Simulation summary

Formula & Symmetry & System & Method & Remark & Result & lab value \\
\hline
AgTaZr & P4/nmm, no. 129 & - & TASK & - & computed band gap 0.00 eV & - \\
ordered Al$_{0.5}$Ga$_{0.5}$N & P3m1, no. 156 & - & r2SCAN & - & average volume per atom 10.9 Å^3/atom & - \\
Sn6SiO8 & I-4m2 & Re substituting for Sn, 1 in 12 & TASK & - & total magnetic moment per cell 1 μ_B; maximum local spin moment 1.012 μ_B & - \\
AsAuLa & P6$_3$/mmc, no. 194 & Ag replacing Au, 1 out of 8 & r2SCAN & - & near-Fermi-level density of states (DOS, window half-width ≈ 0.4 eV) 0.626 states/eV per atom & - \\
CGe$_2$Si$_2$(010) & Cm, no. 8 & 5.4 Å slab & vdW-DF3-opt1 & - & vacuum work function 5.19 eV & - \\
CuLa$_3$S$_7$Sn & P6$_3$, no. 173 & Se replacing S (site 3 of 3), 1 out of 28 & r2SCAN & - & computed largest energy gap near the Fermi level 2.085 eV; computed E$_{LUMO}$ − E$_{HOMO}$ 2.085 eV & - \\
C$_3$Ge$_7$Si$_4$ & R3m, no. 160 & neutral Ge-site vacancy (site 2 of 7), vs. pure elements, 42 atoms/cell & PBEsol & - & defect formation enthalpy ΔH$_f$ 0.73 eV & - \\
BaF$_6$Mo(11$\bar{2}$0) & R$\bar{3}$, no. 148 & 15.9 Å slab & r2SCAN & doubtful: the smearing may have much effect on the result & electron affinity (EA) 4.84 eV & - \\
Mg$_3$MnN$_3$ & P$\bar{3}$, no. 147 & neutral interstitial H, simulation box of 42 atoms & LDA & - & computed largest energy gap near the Fermi level 0.256 eV; computed E$_{LUMO}$ − E$_{HOMO}$ 0.256 eV & - \\
NiV & P4/nmm, no. 129 & - & MEAM (force field) & without LO-TO splitting & highest-frequency Γ mode without LO–TO splitting 307 cm⁻¹ & - \\
AlAu$_2$BaSn & P4/nmm, no. 129 & neutral Sn antisite on the Au site (4-fold site), simulation box of 30 atoms & optB88-vdW & - & near-Fermi-level density of states (DOS, window half-width ≈ 0.4 eV) 0.446 states/eV per atom & - \\
TiRh3 & Pm-3m & - & r2SCAN & - & near-Fermi-level density of states (DOS, window half-width ≈ 0.4 eV) 0.845 states/eV per atom & - \\
InNTi$_3$ & R$\bar{3}$m, no. 166 & - & PBEsol & - & unit cell dimension a 5.871 Å; c 7.186 Å; D$_{calc}$ 6.326 g/cm^3; average nearest-neighbour interatomic distance 2.247 Å; average bond length from In to its 12 closest atoms 2.935 Å & InNTi3 (cubic, Pm-3m): density = 6.15 g/cm³ (X-ray density) \\
YTeBr & Pmmn & sheet, 1 layer & r2SCAN+D3(BJ) & - & cleavage energy E$_{cl}$ 0.21 J/m² & - \\
BiCd$_2$O$_6$Sb & R3, no. 146 & - & SevenNet-l3i5 (machine-learned potential) & - & Debye temperature (elastic) 300.3 K & - \\
Ba$_2$CaO$_6$Ta & C2/m, no. 12 & - & PBEsol & - & near-Fermi-level density of states (DOS, window half-width ≈ 0.2 eV) 0.972 states/eV per atom; modulus of rigidity (Hill average) 40.83 GPa; VRH-averaged elastic modulus E 109.2 GPa; ν$_H$ 0.338; polycrystalline longitudinal sound velocity 5.051 km/s; transverse sound velocity v$_t$ of the polycrystalline aggregate 2.500 km/s & - \\